Compound	Space group	System	Theory	Remark	Result
bulk InAs (F-43m) in which Sc substitutes for 6.25% of the In (N_Sc = 1.1×10²¹ cm⁻³)	-	periodic dopant array, charge state q = 0, cell fixed to the undoped r2SCAN+rVV10 lattice, no SOC	TASK on r2SCAN geometries	not checked against measurements	mean height above the valence-band top of the Sc d level resonant with the conduction band 3.00 eV; offset from the valence band maximum to the low-energy edge of the scandium d resonance in the conduction band 2.22 eV; upper edge of the Sc d level in the conduction band relative to the VBM 4.36 eV; occupancy of the Sc d level in the conduction band 0.0 %; Sc-projected weight of the Sc d resonance in the conduction band 46 %
Br adsorbed on clean Cu(110), coverage 8.4 nm⁻²	-	removal of one surface atom as CuBr2(g), 0.72 nm² supercell	rev-vdW-DF2//r2SCAN+rVV10	not checked against measurements; an upper bound	energy cost of removal at the easiest site found, with any ligands abstracted from the surface 2.85 eV
Al3Hf	I4/mmm	antisite disorder, D022 structure, long-range order parameter 0.75, where 1 is ordered and 0 random, atoms at rest, averaged over directions	PBEsol + Kubo-Greenwood	not checked against measurements; spin-orbit coupling, which is left out, would probably raise it	residual electrical resistivity 132 μΩ-cm
aqueous [TiO(C2H3O2)(OH)3(H2O)]²⁻	-	octahedral, singlet, ligand bound by 1 carboxyl O; ligand, in any protonation state: acetate	ωB97M-V/SMD//B3LYP-D4 with 12 explicit outer waters	-	net intrinsic atomic orbital charge of the outer-sphere water molecules -0.56 e
amorphous Si$_{2}$N$_{2}$O substrate exposing 1.7 NH$_{2}$, 3.4 OH and 3.4 NH sites per square nanometer	-	reaction NH2* + BuSH → SBu* + NH3 (BuSH = butanethiol), surface cell area 1.18 nm²	rev-vdW-DF2//r2SCAN+rVV10	not checked against measurements; its edge-sharing tetrahedra may be unusually reactive; one patch of a glass that a learned potential made; the gaseous product is hardly bound there; the slab has a lower form	reaction energy to the adsorbed products, relative to the separated reactants -0.28 eV
hydroxylated ($\bar{1}$11) surface of monoclinic HfO$_{2}$, bearing 2.3 terminal and 2.3 bridging OH groups per square nanometre	-	reaction O-Hf(NMe2)3* + O3 → O-Hf(NMe2)2(NMeCH2-OOOH)* (oxidant's insertion; following O-H* + Hf(NMe2)4 → O-Hf(NMe2)3* + HNMe2; the grafted Hf is bonded to two O of the surface), 1.31 nm² supercell	rev-vdW-DF2//r2SCAN+rVV10	not checked against measurements; an electron probably moves on adsorption; its electronic state is in doubt; the surface has already gained unpaired spins	adsorption energy before reaction (negative if bound) -1.37 eV
amorphous SiO$_{2}$ film surface with an areal OH density of 4.1/nm²	-	reaction [CHO2]* + Ru(tmm)(CO)3 → [CHO2]Ru(tmm)(CO)2* + CO (Ru(tmm)(CO)3 = tricarbonyl(trimethylenemethane)ruthenium) at a full inhibitor layer of HCOOH (bound by HCOOH + OH* → CHO2* + H2O; 4.1 per nm²), less one molecule per cell,, surface cell area 1.45 nm²	optB88-vdW//r2SCAN+rVV10	not checked against measurements; one patch of a glass that a learned potential made; the slab has a lower form	reaction energy to the adsorbed products, relative to the separated reactants 0.43 eV; reaction energy from the separated reactants to the separated products 0.62 eV
amorphous Si$_{3}$N$_{4}$ with surface densities of 4.3 NH$_{2}$ and 4.3 NH per nm²	-	reaction N-H* + Ti(NMe2)4 → N-Ti(NMe2)3* + HNMe2 (Ti(NMe2)4 = tetrakis(dimethylamido)titanium) at a full inhibitor layer of acetic acid (bound by AcOH + NH2* → C2H3O2* + NH3; 4.3 per nm²), less one molecule per cell,, surface cell area 1.16 nm²	r2SCAN+rVV10	not checked against measurements; from a constrained structure, not a true saddle; its edge-sharing tetrahedra may be unusually reactive; one patch of a glass that a learned potential made; the slab has a lower form	saddle-point energy relative to the isolated reactants 0.10 eV; transition-state energy relative to the adsorbed state 0.98 eV; transition-state destabilization by the inhibitor (positive if raised), inhibited minus uninhibited surface at their respective best sites 0.50 eV